Formula  System  Theory  Remark  Result
a-In–Ga–Zn–O with cation ratio In:Ga:Zn = 1:4:1  O atom (neighbours Ga at 1.90 Å (which has 4 O), Ga at 1.93 Å (4 O), Ga at 1.94 Å (5 O)), sample 7, generated by quenching, no defect introduced, smeared by 1 eV, energy axis anchored to the peak position measured for ZnO  LAK with a full core hole on r2SCAN geometries  such values missed their lab check; a learned potential made the glass  O K-edge absorption onset at a cross section of 0.25 Mb 532.71 eV; intensity-weighted mean energy of the O K-edge absorption (528–548 eV) 538.76 eV; energy position of peak 1 of 3 in the O K-edge X-ray absorption near-edge structure 534.9 eV; O K-edge NEXAFS peak energy (2nd peak out of 3) 536.5 eV; hν at O K-edge XAS peak 3 of 3 540.7 eV
amorphous indium-gallium oxide (1:1 In:Ga)  O atom (bonded to 2 In and 1 Ga at 1.86 to 2.19 Å), quenched structure 5, no defects  HSE06 on r2SCAN geometries  such values missed their lab check; a learned potential made the glass; the sign means little, as η is near 1  electric quadrupole coupling constant C_Q of the O-17 nucleus -4.32 MHz
organosilicate glass (SiCOH) with CH2 as a quarter of its bridges (modelled as Si32C16O48H32)  reaction Si-C + H2S → Si-SH + H-C of one molecule with one Si-C bond, at one 1.85 Å bond picked for a low transition state, with the attacked Si bonded to 2 O and 2 C, and the leaving C to 2 H and 2 Si at angles of 106°, 111° and 114° to the bond  transition-state theory on r2SCAN+rVV10  not checked against measurements; the glass is a bond-switching model; no tunnelling or back reaction  log₁₀ A (pre-exponential factor A in s⁻¹, with zero-point correction, 900 °C) 12.1
freestanding HfO₂ membrane with (100) faces and 6 cation layers, derived from the polar oIII polymorph (Pca2_1)  polarization axis c, 1×2 in-plane supercell, no surface passivation, 2 Hf replaced by Lu plus 1 O vacancy per 51 Å², substitution in the cation layer nearest the surface  r2SCAN+rVV10  not checked against measurements; the doped film is only metastable  E_sol(Lu), bixbyite Lu₂O₃ consumed, monoclinic HfO₂ released 0.179 eV per Lu; change in the vacuum level difference across the slab relative to the undoped slab (surface closer to the dopants minus surface farther away) -0.71 eV